Q: What does DFT-r2SCAN give for cubic GaAs [F-43m, cubic] (sheared along [11-2] on (111) with all other stress components relaxed to a constant 2 GPa hydrostatic tension, stress and strain in excess of their hydrostatic values)?
A: The length of the most stretched Ga–As bond at 38.5% shear strain is 2.585 angstrom, the length of the most stretched Ga–As bond at 42% shear strain is 2.597 angstrom, the length of the most stretched Ga–As bond at 45.5% shear strain is 2.612 angstrom, the length of the most stretched Ga–As bond at 49% shear strain is 2.625 angstrom and the length of the most stretched Ga–As bond at 52.5% shear strain is 2.636 angstrom.